TaCl₅ on Ge(100)-(2×1) with each dimer atom capped by a single Cl, not dissociated, surface concentration 0.78E14 cm-2
functional: ωB97M-V//r²SCAN+rVV10
remark: not checked against measurements
E_ads (negative for stable adsorption): -0.48 eV

polar orthorhombic (Pca21) ZrO2 with Si on 6.25% of the cation sites, (111) film at 0% biaxial strain, one quasi-random Zr30Si2O64 cell, uniform polarization reversal with oxygen crossing the cation planes, through Pbcm
functional: r²SCAN+rVV10
remark: this method missed its lab check; real films switch at far lower fields
theoretical intrinsic coercivity from the steepest slope of the polarization-reversal path, forward: 18.9 MV/cm
intrinsic coercive field from the maximum slope of the switching path, backward: 20.0 MV/cm

anatase-phase TiO₂ with 1 Gd substituted for Ti and 1 H inserted interstitially in a cell of 8 formula units, stress-free P1 structure, lowest-energy arrangement identified, parent anatase axes, a ≤ b
functional: r²SCAN+rVV10
remark: this method missed its lab check; the cell is polar, so this may be a frozen ferroelectric's response
soft phonon frequency for polarization along a: 274 cm-1
soft-mode frequency (E ∥ b): 92 cm-1
c-axis soft-mode frequency: 311 cm-1
fractional soft-mode contribution to ε_ion along a: 0.23
soft-mode fraction of the ionic dielectric tensor component ε_ion,bb: 0.44
c-axis soft-mode contribution normalized to the c-axis ionic dielectric constant: 0.10

interstitial O in a W(001)/orthorhombic Hf₀.₅Zr₀.₅O₂/W(001) stack, at interface 1, 1.9 Å away from the last atomic plane of the electrode, 7.5×10¹³ cm⁻²
functional: HSE
remark: one site in one model
defect-to-electrode electron transfer (Bader charge analysis): -0.94
qB(O), the net Bader charge: -1.37 e

melt-quenched amorphous InGaZnO₄ (quench rate 3 K/ps), Zn atom (bonded to 5 O; 3.56 Å from the defect) at an O vacancy holding one H (charge -1; as H on metal; the missing O was bonded to 2 In, 1 Ga and 1 Zn; nearest metals Zn at 1.7 Å, Ga at 1.7 Å, In at 2.0 Å, In at 2.3 Å and Zn at 3.2 Å)
functional: HSE06 on r²SCAN geometries
remark: such values missed their lab check; a learned potential made the glass; it may ionize in a larger cell; metals trap two of the electrons, and in HSE06 such forms are almost never as stable as charge +1
⁶⁷Zn quadrupole coupling constant (C_Q): 13.2 MHz

B-doped antipolar orthorhombic Pbca Hf₀.₅Zr₀.₅O₂ with 6.25% B on the cation sites and 1.56% charge-compensating O vacancies on the O sites, zero external stress, random alloy modelled by one Hf₁₅Zr₁₅B₂O₆₃ SQS
functional: r²SCAN+rVV10
remark: not checked against measurements
shortest pseudocubic lattice parameter: 5.045 Å
intermediate pseudo-cubic cell parameter: 5.047 Å
maximum pseudocubic lattice parameter: 5.223 Å

AlN(10-10), with one NH2 on each top Al and one H on each top N, Al atom (in AlCl2; bonded to 2 Cl, and to 2 N of the surface) of the adsorbed product of the step N-H* + AlCl3 → N-AlCl2* + HCl, coverage 1.08 per nm²
functional: r²SCAN ΔSCF on r²SCAN+rVV10 geometries
remark: its lab check passed, but had no case like this; the product may have lower forms
Al 2p3/2 CLS relative to the substrate component: 1.43 eV
Al 2p3/2 CLS in the initial-state approximation, relative to the substrate peak: 1.10 eV
final-state (screening) contribution to the Al 2p3/2 binding energy shift from the substrate line: 0.33 eV

gaseous La(OH)2, name: dihydroxolanthanum
functional: ωB97M-V//ωB97X-D3(BJ)
remark: not checked against measurements
ionization energy without geometry relaxation: 5.00 eV
AIE: 4.86 eV
VEA: 0.58 eV
EA (adiabatic): 0.58 eV
negative-ion vertical detachment energy: 0.63 eV